DFT results

Compound  Symmetry  System  Theory  Remark  Density of states within about 0.4 eV of the Fermi level [states/eV per atom]
CoPd3Si8  Pmmm  -  LAK  -  0.219
fcc Pd  -  -  PBEsol  doubtful  1.633
WMoC2  P-3m1  B on the C site, 1/18 substitution  PBE  -  0.337
Ta3WMo2  Amm2  -  PBEsol  -  0.668
HfTi2NbN4  C2/m  -  LDA  -  0.392
cubic Laves phase YIr2  -  Hf on the Y site, 1/8 substitution  PBEsol  -  0.750
SrCu2As2  P-3m1  S on the As site, 8.33% S substitution  r2SCAN  -  0.625
SrAlSi  P-6m2  Ga on the Al site, 1/8 substitution  PBEsol  -  0.389